Calculated properties

At the DFT-PBEsol level, W substituting for Mo in A15 Mo3Si (space group Pm-3n) (4.17% W) shows a density of states within about 0.4 eV of the Fermi level of 0.477 states/eV per atom. According to DFT-PBE, a Ni_Co center in cobalt tungsten phosphide CoWP (space group Pnma) (1 in every 8 substituted) has a density of states within about 0.4 eV of the Fermi level of 0.638 states/eV per atom. According to DFT-PBE, PtNi3Si4 (space group Pmc21) has a density of states within about 0.4 eV of the Fermi level of 0.289 states/eV per atom. According to r2SCAN+rVV10, an Al_V⁰ center (site 1 of 3) in titanium vanadium aluminum carbide TiV₃Al₂C₂ (space group P3m1) (calculated in a cell of 32 atoms) has a density of states within about 0.4 eV of the Fermi level of 0.465 states/eV per atom. According to DFT-r2SCAN, a V_Al⁰ center (site 2 of 2) in dhcp aluminum (space group P6₃/mmc) (calculated in a cell of 36 atoms) has a density of states within about 0.4 eV of the Fermi level of 0.383 states/eV per atom. At the optB88-vdW level, a Mo_Ta⁰ center in TaMoS₂Se₂ (space group P3m1) (24-atom supercell at -1.5% (0001) epitaxial strain) shows a density of states within about 0.4 eV of the Fermi level of 0.311 states/eV per atom. According to WC, LiCo₃Fe₃Si₂Ge₂ (space group R3m) has a density of states within about 0.4 eV of the Fermi level of 0.781 states/eV per atom, a spin polarisation near the Fermi level of -38.76 % and a largest spin moment on one atom of 1.895 μB. According to DFT-r2SCAN, a Ru_Nb⁰ center in intermetallic Nb₂RuPt (space group P4/mmm) (calculated in a cell of 32 atoms) has a density of states within about 0.4 eV of the Fermi level of 0.716 states/eV per atom. At the r2SCAN+rVV10 level, the hafnium titanium vanadium nitride Hf₂TiVN₄ (space group Cmmm) (remark: doubtful) shows a density of states within about 0.4 eV of the Fermi level of 0.310 states/eV per atom, a spin polarisation near the Fermi level of -25.98 % and a largest spin moment on one atom of 2.063 μB. At the DFT-PBE level, a Fe_Ni center in molybdenum nickel silicide MoNiSi (space group F4̄3m) (1 in every 8 substituted) shows a density of states within about 0.4 eV of the Fermi level of 1.154 states/eV per atom, a spin polarisation near the Fermi level of 9.28 %, a net spin moment of the cell of 5.709 μB and a largest spin moment on one atom of 0.672 μB. According to DFT-PBEsol, Sr2ZrRuO6 (space group I4/m) has a density of states within about 0.4 eV of the Fermi level of 0.290 states/eV per atom, a spin polarisation near the Fermi level of -69.03 % and a largest spin moment on one atom of 1.063 μB. According to optB88-vdW, a W_Ta⁰ center in WTaS₂Se₂ (space group P3m1) (calculated in a cell of 24 atoms) has a density of states within about 0.4 eV of the Fermi level of 0.289 states/eV per atom. At the rSCAN level, a P_Se center in rock-salt yttrium monoselenide (25% P-doped) (remark: doubtful) shows a density of states within about 0.4 eV of the Fermi level of 0.411 states/eV per atom. At the DFT-PBEsol level, a Hᵢ⁰ center in GeC₂Si₅ (space group Amm2) (calculated in a cell of 32 atoms) shows a density of states within about 0.4 eV of the Fermi level of 0.199 states/eV per atom. At the TPSS level, a V_Ni⁰ center (next to 4 Fe and 8 Ni) in intermetallic FePtNi₆ (space group P4/mmm) (calculated in a cell of 32 atoms) shows a density of states within about 0.4 eV of the Fermi level of 1.151 states/eV per atom, a spin polarisation near the Fermi level of -52.75 %, a net spin moment of the cell of 27.52 μB and a largest spin moment on one atom of 2.944 μB. According to PW91, the tungsten cobalt silicide WCoSi (space group Pnma) has a density of states within about 0.4 eV of the Fermi level of 0.693 states/eV per atom.